Crystal & Space group & Theory & Result \\
\hline
monoclinic Cu$_{2}$Se & C2/m & r2SCAN+rVV10 & C$_{46}$ -5.7 GPa \\
monoclinic YVW$_{2}$O$_{8}$ & P2/c & r2SCAN+U & C$_{44}$ 72.5 GPa; C$_{55}$ 93.9 GPa; C$_{66}$ 72.9 GPa; C$_{15}$ -24.7 GPa; C$_{25}$ 24.1 GPa; C$_{35}$ -24.5 GPa \\
orthorhombic Cu$_{2}$AsS$_{3}$ & Cmc2$_{1}$ & r²SCAN & C$_{11}$ 107 GPa; C$_{12}$ 49.2 GPa; C$_{13}$ 37.2 GPa; C$_{22}$ 75.7 GPa; C$_{23}$ 40.9 GPa; C$_{33}$ 123 GPa \\
orthorhombic Hf$_{6}$FeCo & Amm2 & r²SCAN & C$_{44}$ 60.6 GPa; C$_{55}$ 21.0 GPa; C$_{66}$ 53.3 GPa \\